Calculated properties

| crystal | functional | remark | result |
|---|---|---|---|
| Ti on Mo's site beside O on S's site in free-standing monolayer 2H-MoS2 | rev-vdW-DF2 | not checked against measurements | formation energy when neutral (from hcp Ti, O2 gas, bcc Mo and α-S) -1.88 eV |
| Co on W's site beside an adatom of H in free-standing monolayer 2H-WS2 | HSE | a hybrid suits the metal reservoir poorly; a lower bound, as the guest's own compounds aren't counted; not checked against measurements | formation energy when neutral (W-rich, with Co from hcp Co and H from H2 gas) 3.96 eV; formation energy when neutral (S-rich, with Co from hcp Co and H from H2 gas) 1.22 eV |